DFT results

crystal & symmetry & system & functional & electronic density of states near the Fermi level (within about 0.2 eV) [states/eV per atom] \\
\hline
Au2Cu3 & I4/mmm & external pressure of 3 GPa & DFT-LDA & 0.290 \\